Crystal & System & Theory & Remark & Activation barrier (from the adsorbed state) [eV] \\
\hline
2×1-reconstructed Si(100) with both atoms of each dimer terminated by one H apiece & reaction Si-H* + MoOCl4 → Si-Cl* + MoHOCl3, surface cell area 1.18 nm² & optB88-vdW//r²SCAN+rVV10 & r2SCAN+rVV10 missed its lab check on barriers; an electron probably moves on adsorption & 0.89 \\